Computed values

Crystal; Symmetry; Case; Theory; Volume [Å³ per atom]
ordered WSi0.75Ge1.25; Imm2, orthorhombic; at 10 GPa; HISS+SOC; 13.6